First-principles data

Crystal & Symmetry & System & Theory & Remark & Substitutional energy [eV] \\
\hline
CuInSTe & R3m & Cd substituting for Cu, 1 in 7 & r²SCAN & - & -0.1 \\
Pb4SSe2Te & Pmmm & point defect P(S), 1 out of 4 & MACE-MPA-0 (machine-learned potential) & - & 1.7 \\
W3MoO12 & P4 & substitutional vanadium impurity at the W site (site 1 of 3), 1 out of 6 & PET-OMAD-S (machine-learned potential) & - & 1.6 \\
4H-zinc sulphide & - & point defect In(Zn) (site 1 of 2), 1 out of 16 & GGA-PBEsol & - & 2.0 \\
Ge3Si & P3m1 & point defect Al(Ge) (site 2 of 6), 1 out of 24 & PET-OMat-S (machine-learned potential) & - & 0.4 \\
HInO2 & Pmn2_1 & point defect F(O) (4-fold site), 1 out of 16 & GGA-PBE & - & -0.4 \\
Ge3Si3N8 & Cc & point defect B(Ge) (site 1 of 3), 1 out of 6 & DFT-LDA & doubtful: it includes the strain energy of another functional's geometry & 0.6 \\
Mg2Cd2STe3 & Pmm2 & In substituting for Cd (next to 4 Te), 1 in 8 & GGA-PBEsol & doubtful & 0.9 \\
GaAlNP & Pm & point defect Ge(N) (next to 3 Al and 1 Ga), 1 out of 8 & MACE-MPA-0 (machine-learned potential) & - & 2.3 \\
beta-Cr2N & P-31m & O substituting for N (site 1 of 2), 1 in 9 & r²SCAN & - & -0.3 \\
HfSnS2Se2 & P3m1 & I substituting for S (next to 3 Hf), 1 in 8 & GGA-PBEsol & doubtful: it includes the strain energy of another functional's geometry & 0.6 \\
HgP4 & P21/c & S substituting for P (next to 2 P), 1 in 24 & GGA-PBEsol & doubtful: it relaxed to a cell whose proportions differ from the given one's by over 8% & 0.5 \\
GeSi4C5 & I-4 & Ga substituting for Ge, 1 in 4 & rSCAN & doubtful: it includes the strain energy of another functional's geometry & 1.1 \\
MgZnSnO4 & Imma & point defect Al(Sn), 1 out of 4 & GGA-PBE & doubtful: it includes the strain energy of another functional's geometry & -2.2 \\
HfSnSi2O8 & I-4m2 & point defect Ga(Si) (site 2 of 2), 1 out of 6 & PET-OMat-S (machine-learned potential) & - & 4.9 \\
delta-MoN & P63mc & In substituting for Mo (site 1 of 2), 1 in 16 & GGA-PBEsol & - & 3.9 \\
hcp zinc & - & point defect Ga(Zn), 1 out of 36 & r²SCAN & doubtful & 0.3 \\
ZnSnSi2O7 & C2 & Sb substituting for Si, 1 in 6 & r2SCAN+rVV10 & doubtful: it includes the strain energy of another functional's geometry & 6.7 \\
WMo3N4 & P-6m2 & point defect C(N) (next to 3 Mo and 3 W), 1 out of 16 & GGA-PBEsol & - & 0.4 \\
Zn2SeTe & P-4m2 & point defect Sb(Te), 1 out of 8 & PET-MAD-S 1.6 (machine-learned potential) & - & 1.5 \\
4H-silicon carbide & - & point defect B(C) (site 1 of 2), 1 out of 16 & DFT-LDA & - & 2.1 \\
SnGeSi8 & R3m & point defect Al(Sn), 1 out of 4 & PET-OMat-S (machine-learned potential) & - & -0.3 \\
CdZn4S3Se2 & Cm & P substituting for Se (site 2 of 2), 1 in 6 & vdW-DF-cx & doubtful & 1.7 \\
rutile manganese(II) fluoride & - & point defect Ni(Mn), 1 out of 8 & GGA-PBEsol & - & 1.7 \\
SnPbS2 & P4/mmm & point defect Sb(Pb), 1 out of 8 & GGA-PBEsol & doubtful & 1.1 \\
hexagonal close-packed osmium & - & point defect Ru(Os), 1 out of 36 & r²SCAN & - & 0.0 \\
CuAlTe2 (copper aluminum ditelluride) & R-3m & point defect Pb(Cu), 1 out of 7 & GGA-PBEsol & - & 0.0 \\
Ge5Si & R3 & point defect Ga(Si) (site 2 of 2), 1 out of 4 & r²SCAN & doubtful: it includes the strain energy of another functional's geometry & 0.0 \\
Sc4InAl2GaN8 & P2/m & Ge substituting for Al, 1 in 4 & GGA-PBEsol & - & 3.1 \\
Al3PAsSb & Cm & point defect Ge(Sb), 1 out of 6 & PET-MAD-S 1.6 (machine-learned potential) & - & 0.9 \\
CsRb3H4 & Pm-3m & point defect K(Cs), 1 out of 4 & GGA-PBEsol & - & -0.1 \\
Ga5PAs4 & Cm & point defect Se(As) (site 1 of 4), 1 out of 20 & PET-OMat-S (machine-learned potential) & - & -0.2 \\